First-principles data

Crystal, Symmetry, System, Method, Remark, Result
MoSeTe, P3m1, "free-standing 2D crystal, 2 layers thick", PBE+D3(BJ), -, mean distance to the nearest neighbour 2.595 Å; height between the outermost atoms 10.10 Å; mean spacing of the layers 6.604 Å
(001)-oriented FeB-type hafnium monosilicide surface, -, 10.4 Å thick film, r²SCAN, -, mean distance to the nearest neighbour 2.549 Å; distance between the film's outermost nuclei 9.454 Å; shortest distance between two atoms 2.404 Å
(010)-oriented Ga3PAs2 surface, Imm2, 6.0 Å thick film, GGA-PBE, -, mean distance to the nearest neighbour 2.424 Å; distance between the film's outermost nuclei 4.494 Å; shortest distance between two atoms 2.396 Å
(110)-oriented MgAgAs-type NiLuSb surface, -, 10.9 Å thick film, GGA-PBEsol, -, mean distance to the nearest neighbour 2.609 Å; distance between the film's outermost nuclei 8.935 Å; shortest distance between two atoms 2.523 Å
NiCu2Al4, R3m, "(11-20) surface, 5.5 Å film", GGA-PBE, -, mean distance to the nearest neighbour 2.522 Å; distance between the film's outermost nuclei 4.355 Å; shortest distance between two atoms 2.328 Å
(001)-oriented PdCoSi2 surface, P21, 4.6 Å thick film, GGA-PBEsol, -, mean distance to the nearest neighbour 2.327 Å; distance between the film's outermost nuclei 2.950 Å; shortest distance between two atoms 2.289 Å
(110)-oriented NaCl-type barium telluride surface, -, 22.6 Å thick film, GGA-PBE, -, mean distance to the nearest neighbour 3.482 Å; distance between the film's outermost nuclei 20.03 Å; shortest distance between two atoms 3.395 Å
NaCoOTe, R3m, "(11-20) surface, 6.5 Å film", GGA-PBEsol, "doubtful: the cells may differ in a second way, such as a distortion that only some of them made, so their differences needn't come from the stated change", mean distance to the nearest neighbour 2.107 Å; distance between the film's outermost nuclei 7.590 Å; shortest distance between two atoms 1.790 Å
BiYSSe2, R3m, "free-standing 2D crystal, 2 layers thick", PBE+D3(BJ), -, mean distance to the nearest neighbour 2.785 Å; height between the outermost atoms 16.05 Å; mean spacing of the layers 9.451 Å
reidite (zirconium silicate), -, "(001)-oriented surface, 8.0 Å thick film", GGA-PBE, -, mean distance to the nearest neighbour 1.743 Å; distance between the film's outermost nuclei 7.024 Å; shortest distance between two atoms 1.667 Å
CoNiGeSi, Pmc21, "(110) surface, 8.4 Å film", GGA-PBEsol, -, mean distance to the nearest neighbour 2.250 Å; distance between the film's outermost nuclei 7.288 Å; shortest distance between two atoms 2.209 Å
ZrN (zirconium nitride), -, "(10-10)-oriented film, roughly 8 Å in thickness, outermost Zr sites occupied by Hf", GGA-PBEsol, -, mean distance to the nearest neighbour 2.214 Å; height between the outermost atoms 6.810 Å; distance from a replaced site to the nearest atom of the rest of the film 2.171 Å